| crystal | space group | functional | nearest neighbours (Ti–S) [Å] | nearest neighbours (In–S) [Å] |
|---|---|---|---|---|
| InTiS2 | R-3m | r²SCAN | 2.42 | 2.86 |